crystal  space group  functional  result
tetragonal CoPt6Zn  P4/mmm, tetragonal  DFT-r2SCAN  magnitude of the Zn quadrupole coupling constant 0.975 MHz; highest ν_NQR(Zn) 0.293 MHz
orthorhombic Sc6Rh2Zn  Immm, orthorhombic  DFT-r2SCAN  ρλ figure of merit along the worst transport axis 41.7 ×10⁻¹⁶ Ω m²
tetragonal La2Pt4Ge3As  P-4m2, tetragonal  DFT-r2SCAN  ΔE_f -1.02 eV/atom
monoclinic TlRuOCl4  C2/m, monoclinic  r²SCAN+rVV10  Ru-site μ_spin magnitude (incl. SOC) 0.70 μ_B